At the DFT (LDA) level, Y3InO in Pm-3m shows an E_form of -1.68 eV atom⁻¹.
According to DFT (r2SCAN), BaAg2Sn2 in I4/mmm (+1.5% biaxial strain in the (100) plane) has a computed bandgap of 0.00 eV.
At the HSE06+D3 level, C2BrNO in P-1 shows an atomic volume of 20.6 Å3/atom.
At the DFT (r2SCAN) level, Ti3RuZnCd in I4/mmm shows a D(E) averaged from about 0.4 eV below to about 0.4 eV above E_F of 0.717 states/eV per atom, a polycrystalline shear modulus in the Voigt-Reuss-Hill approximation of 58.99 GPa, a Young's modulus E in the Hill approximation of 155.0 GPa, a highest Γ-point phonon frequency of the simulation cell of 298.0 1/cm, a mixing enthalpy with respect to P4/mmm Ti3RuZn2 and P4/mmm Ti3RuCd2 of 44.51 meV per atom and a Poisson's ratio from the Hill-averaged bulk and shear moduli of 0.314.
At the DFT (LDA) level, aluminum monophosphide (AlP) in P4_2/mnm shows an atomic volume of 21.1 Å3/atom.
According to PBEsol+D3, Cs2AuH5 in I4mm has an electron effective mass m* of 0.68 m_e.
According to DFT (r2SCAN), In2SnI4 in C2/m (at a pressure of 1.5 GPa) has a computed direct gap E_g,dir of 0.847 eV.
According to DFT (PBEsol), La2AgIn3 in P3m1 (at a pressure of 1.5 GPa) has a computed bandgap of 0.00 eV.
According to SevenNet-0 (machine-learned potential), NbRu2CN2 in Amm2 has a wavenumber of the lowest-lying optical phonon at the Brillouin zone centre (negative if imaginary) of -127.0 1/cm.
At the hybrid DFT (HSE06) level, TiNb2Mo3 in Cmmm shows an atomic volume of 16.2 Å3/atom.
According to DFT (PBEsol), Al2B3N4As in Imm2 (in the Al2B3N4P lattice) has a computed bandgap of 0.00 eV.
At the r²SCAN+D3(BJ) level, Hf2TiS5Se in Cm ([100] axis strained uniaxially by +3%) shows a computed bandgap of 0.66 eV.
According to PBEsol+U, zinc aluminum selenide (ZnAl2Se4) in P-42m has a wavenumber of the lowest-lying optical phonon at the Brillouin zone centre (negative if imaginary) of 80.96 1/cm, a mean electronic dielectric constant ε_∞ of 6.604, a long-wavelength refractive index n_∞ averaged over polarisation directions of 2.570 and an optical anisotropy Δn (n_e − n_o) of -0.001.
At the BEEF-vdW level, RbMgAsBr3Cl3 in P1 shows a mixing enthalpy with respect to P312 RbMgAsCl6 and P312 RbMgAsBr6 of -1.843 meV per atom.
At the DFT (PBEsol) level, HfTiNbSn in P4mm (remark: without LO-TO splitting) shows a maximum zone-center phonon frequency (no LO-TO splitting) of 248 1/cm.
According to AK13, ordered Al0.2Ga0.8As in R3m has an electron effective mass m* of 0.10 m_e.